| Crystal | Symmetry | Case | Method | Remark | Work function Φ [eV] |
|---|---|---|---|---|---|
| La2PdIn2 | C2/m | (010) surface, 8.0 Å film | DFT (PBEsol) | - | 3.07 |
| MoPt2 | - | slab cut parallel to the (001) plane, around 12 angstroms thick, outermost platinum swapped out for gold | PBEsol+SOC | - | 5.27 |
| YNiZn3 | P21/m | (010) surface, 8.0 Å film | HISS | - | 3.71 |
| (100) TaVMo surface | P4/nmm | t_film = 6.2 Å | HSE06 hybrid DFT | - | 3.81 |
| MnCoTe2 | P-4m2 | two-dimensional structure, 3L | DFT-LDA | doubtful: the cells may be in different spin or electronic states, so their differences needn't come from the stated change | 4.52 |
| (100) PdAu2Al6 surface | Immm | t_film = 6.3 Å | SG4 | - | 4.55 |
| (110) Ba2Ir3O8 surface | C2/m | t_film = 16.7 Å | r2SCAN meta-GGA | - | 3.48 |
| PtPd2Te6 | - | (11-20) film, about 10 Å thick ({10-10} on the underlying hexagonal axes), with Se for the outermost Te | vdW-DF3-opt2 | - | 5.48 |
| (110) RuIr4Co3 surface | P4/mmm | t_film = 3.7 Å | vdW-DF-cx | doubtful | 4.85 |
| (001) Ti5WRu6 surface | Immm | t_film = 6.5 Å | GAM | - | 4.28 |
| Mg2Ag2In | - | (100) film, about 8 Å thick (on the ordered crystal's own axes), with Au for the outermost Ag | HISS | - | 3.96 |
| (110) Ti2Ru5Al3 surface | P2/m | t_film = 5.5 Å | r2SCAN meta-GGA | - | 3.83 |
| In8Te2Se3S3 | - | As substituting for Se (site 3 of 3) in a sheet, 1 in 6 | HSE06 hybrid DFT | doubtful | 5.82 |
| (10-10) Mg3Ir2RhGa3 surface | P-62m | t_film = 6.3 Å | MS1 | - | 4.27 |
| (001) TiV surface | P4/nmm | t_film = 6.4 Å | HSE06 hybrid DFT | - | 3.26 |
| (10-10) ScNiAl surface | P-62m | t_film = 11.8 Å | r2SCAN meta-GGA | - | 3.54 |